Calculations on OH adsorbed on Rh(211) precovered with 2.8 CH2CHCH2 per nm² (1.07 nm² cell) with rev-vdW-DF2 yield a smallest bond length between O of the adsorbate and Rh of the surface of 2.10 Å and an intramolecular O–H bond length of the adsorbed species of 0.98 Å.